DFT results

formula; space group; method; result
Mn2CoZnMgLiO8; Pmn21; r2SCAN+U; magnetic moment 0.00 μB per atom
Co2Fe3Si3; I-42d; r2SCAN meta-GGA; formation energy -0.31 eV per atom
Co5Pd3; Pmmm; r2SCAN meta-GGA; "density 10.22 g/cm³; energy above competing phases 11 meV/atom; cohesive energy 4.49 eV/atom; states at Fermi level 0.78 per eV per atom"
(100) NiFeSi surface; Pnma; r2SCAN meta-GGA; work function 4.16 eV
Pd5Se; C2/m; r2SCAN meta-GGA; "shear modulus 37 GPa; Young's modulus 102 GPa"
Mn3Y2Se3Br6; R3c; HSE06 hybrid DFT; calculated least direct gap 2.61 eV
MnCo; Pm-3m; r2SCAN meta-GGA; "largest atomic moment 3.02 μB; magnetisation 2.05 T; size of the spin polarisation at Fermi level 85 %; lead of parallel spins over the best other order 47.8 meV per magnetic atom"
ScSb3Te6; R-3m; r2SCAN+rVV10; calculated least direct gap 0.80 eV
Cu3Ti3Sb4; P3m1; r2SCAN+rVV10; "density 6.97 g/cm³; energy above competing phases 43 meV/atom; cohesive energy 4.16 eV/atom; states at Fermi level 0.56 per eV per atom"
BiPb2TlO4; Cmm2; AMSET (on r2SCAN's bands); "mobility of electrons in the cell 96.1 cm²/(V s); mobility of holes in the cell 9.7 cm²/(V s)"
SiF4; I-43m; r2SCAN+D4; formation energy -3.40 eV per atom
OsFe4; Fmmm; OFR2; "density 11.36 g/cm³; states at Fermi level 0.77 per eV per atom"